formula  symmetry  functional  lattice constant a [Å]  lattice constant c [Å]  density [g/cm³]  mean distance to the nearest neighbour [Å]
HfTiS4  P-4m2  r2SCAN  4.292  6.322  5.055  2.462